compound & space group & functional & absorption of a small sphere in water (400 to 700 nm) [μm²/μm³] & absorption of a small sphere in water (700 to 1350 nm) [μm²/μm³] \\
\hline
Ca$_{2}$LaNi intermetallic & Amm2 & r²SCAN & 31 & 6.8 \\